## gas-phase reaction Hf(OMe)3(OEt) → HfH(OMe)3 + MeCHO
r²SCAN-D4//PBE0-D3(BJ) results
remark: not checked against measurements
enthalpy change of the reaction at 298 K: 225.5 kJ/mol